{"formula": "Ag2CuTiO4", "sg": "P2/m, No. 10", "xc": "r2SCAN+U", "ΔH_f [eV/atom]": -1.52}
{"formula": "LiZn2AlSe4", "sg": "I-42m", "xc": "HSE06 hybrid DFT", "ΔH_f [eV/atom]": -1.05}
{"formula": "LiSrGe2", "sg": "Pnma, No. 62", "xc": "r2SCAN meta-GGA", "ΔH_f [eV/atom]": -0.61}
{"formula": "Sr2Pd", "sg": "C2/m", "xc": "r2SCAN+rVV10", "ΔH_f [eV/atom]": -0.42}